First-principles data

Fe3Te3O9(TeO3) [P21/c] by r2SCAN+U → hull distance 9 meV atom⁻¹, volumetric mass density 5.63 g cm⁻³, formation energy per atom including spin-orbit coupling -1.337 eV/atom
YPd3Zn2 [P6/mmm] by r2SCAN → free-carrier plasma frequency 4.84 eV, rms Fermi velocity ⟨v_F²⟩^(1/2) 6.06 ×10⁵ m/s, figure of merit ρ0λ 14.1 ×10⁻¹⁶ Ω m², minimum unscreened plasma frequency 3.62 eV, ωp,max 6.64 eV, resistivity × MFP along the best axis 8.72 ×10⁻¹⁶ Ω m²